Simulation summary

Compound; Space group; Case; Theory; Remark; Result
Al1 N1 Ti2; No. 194; B diffusing interstitially, fastest diffusion direction, in the (001) plane, p(B2H6) = p(H2) = 1 bar, assuming a dilute solution and no compound formation; r2SCAN+rVV10 + harmonic transition-state theory on rescaled r2SCAN geometries and vibrations; not checked against measurements; log₁₀[Φ/(atoms m⁻¹ s⁻¹)] at 100 °C 3.2
tungsten silicide; No. 139; Cl diffusing interstitially, direction of highest diffusivity, in the (001) plane, exposed to Cl2 at 1 bar, treated as a dilute solid solution with no compound precipitation; r2SCAN + harmonic transition-state theory; not checked against measurements; "log₁₀[Φ/(atoms m⁻¹ s⁻¹)] at 100 °C -123.8; log₁₀[Φ/(atoms m⁻¹ s⁻¹)] at 400 °C -60.8; log₁₀[Φ/(atoms m⁻¹ s⁻¹)] at 800 °C -31.5"
CoAl; Pm-3m; P migration by the interstitial mechanism, under 1 bar each of PH3 and H2, as if the solution stayed dilute and no compound formed; r2SCAN+rVV10 + harmonic transition-state theory on rescaled r2SCAN geometries and vibrations; "not checked against measurements; run without spin, though r2SCAN would give the crystal moments; the small cell strains the interstitial, raising its energy; the small cell strains the saddle, raising its energy"; "log₁₀[Φ/(atoms m⁻¹ s⁻¹)] at 100 °C -62.9; log₁₀[Φ/(atoms m⁻¹ s⁻¹)] at 400 °C -24.6; log₁₀[Φ/(atoms m⁻¹ s⁻¹)] at 800 °C -6.8"
Ir; Fm-3m; Ar migration by the interstitial mechanism, under 1 bar of Ar, as if the solution stayed dilute and no compound formed; r2SCAN+rVV10 + harmonic transition-state theory on rescaled r2SCAN geometries and vibrations; "not checked against measurements; the small cell strains the interstitial, raising its energy; the small cell strains the saddle, raising its energy"; "log₁₀[Φ/(atoms m⁻¹ s⁻¹)] at 100 °C -212.8; log₁₀[Φ/(atoms m⁻¹ s⁻¹)] at 400 °C -111.0; log₁₀[Φ/(atoms m⁻¹ s⁻¹)] at 800 °C -63.8"